Task: estimate the r2SCAN+rVV10 result for a surface Co atom (bonded to 7 Si, and to Cl of the adsorbate; 0.5 Å below the adsorbate-free surface's top heavy atom; one of 2 alike) beside reacted Cl2 (split into 2 × Cl (on Co and Si)) on bare CoSi2(111), ending in a Si-Co-Si trilayer (coverage 0.91 per nm²) (remark: other products may be lower).
Answer: length of the shortest cobalt–silicon bond 2.29 Å, max. Co-Si bond distance 2.38 Å and Co(surface)-Cl(adsorbate) bond distance 2.41 Å

Task: estimate the r2SCAN with HSE06 band edges + a hydrogenic model with r2SCAN's band mass result for a Ge-on-In substitution in cubic indium sesquioxide (lattice site of multiplicity 8 and Wyckoff letter a, bonded to 6 O, bond lengths averaging 2.18 Å) (remark: the host's gap may be too narrow; this method missed its lab check).
Answer: (0/+) charge transition level above the VBM 2.58 eV and (0/+) charge transition level below the CBM 0.03 eV